1. triclinic ZnAlSiN₃ (P1, No. 1): HSE theoretical widest band gap in the vicinity of the Fermi level 4.884 eV, theoretical energy gap between occupied and unoccupied states 4.884 eV
2. cubic Ba₆ZrS₈ (Fm3̄m, No. 225), neutral S monovacancy (6-fold site), 30-atom cell: HSE (remark: doubtful) theoretical widest band gap in the vicinity of the Fermi level 2.518 eV